compound  space group  case  method  electronic DOS in a window of about ±0.2 eV centered on the Fermi energy [states/eV per atom]
tetragonal WMo8  I4/mmm, no. 139  +2.4% biaxial strain parallel to (100)  vdW-DF-cx  0.639